Calculated properties

compound; space group; system; theory; remark; result
diamond cubic Si; Fd-3m; Ge on Si's site next to interstitial Cr, charge +1, spin 5/2, about C2v symmetry, nucleus: Si with 3 Si at 2.33 to 2.41 Å, 1 Ge at 2.46 Å and 1 Cr at 2.49 Å, 2.49 Å from the atom with the most spin, mean of 2 alike; DD-PBE0 on HSE06 geometries; -; net spin on the atom (in its Voronoi cell) 0.106 electrons
β-trisilicon tetranitride; -; Y_Si, charge +1, spin 1, about Cs symmetry, nucleus: Si with 4 N at 1.73 to 1.75 Å, 3.32 Å from the atom with the most spin, mean of 2 alike; DD-PBE0 on HSE06 geometries; -; net spin on the atom (in its Voronoi cell) 0.000 electrons
monoclinic hafnium dioxide; #14; V_O, charge +1, spin 1/2, on the O site with 3 Hf at a mean 2.08 Å, about C1 symmetry, nucleus: Hf with 7 O at 2.04 to 2.24 Å, 6.25 Å from the atom with the most spin; PBEsol on HSE06 geometries; -; net spin on the atom (in its Voronoi cell) 0.005 electrons
gallium mononitride; -; Cu_Ga, charge 0, spin 1, about Cs symmetry, nucleus: Cu with 4 N at 1.96 to 1.99 Å, part of the defect and with the most spin; DD-PBE0 on HSE06 geometries; -; net spin on the atom (in its Voronoi cell) 0.806 electrons
disilicon dinitride oxide; #36; O_N-V_N associate, charge +1, spin 1/2, about C1 symmetry, nucleus: Si with 1 O at 1.62 Å and 3 N at 1.71 to 1.73 Å, 3.0 Å from the atom with the most spin; HSE06; this charge is never the stable one; "net spin on the atom (in its Voronoi cell) 0.007 electrons; net s spin on the atom (in its PAW sphere) 0.002 electrons; net p spin on the atom (in its PAW sphere) 0.004 electrons; net d spin on the atom (in its PAW sphere) 0.001 electrons"
anatase (titanium(IV) oxide); -; Fe_Ti, charge -1, spin 5/2, about D2d symmetry, nucleus: Ti with 6 O at 1.90 to 2.00 Å, 3.03 Å from the atom with the most spin, mean of 4 alike; PBEsol on HSE06 geometries; -; net spin on the atom (in its Voronoi cell) 0.014 electrons
zinc-blende SiGe; F-43m; P on Si's site next to a vacancy of Si, an ordered alloy, charge 0, spin 1/2, about C1 symmetry, nucleus: Si with 4 Ge at 2.39 to 2.42 Å, 5.91 Å from the atom with the most spin; DD-PBE0 on HSE06 geometries; the ground state is unsure; net spin on the atom (in its Voronoi cell) 0.029 electrons
α-quartz silicon(IV) oxide; #154; C_Si-Ge_Si associate, charge +1, spin 1/2, about C1 symmetry, nucleus: Si with 4 O at 1.61 to 1.62 Å, 3.49 Å from the atom with the most spin; PBEsol on HSE06 geometries; -; net spin on the atom (in its Voronoi cell) 0.000 electrons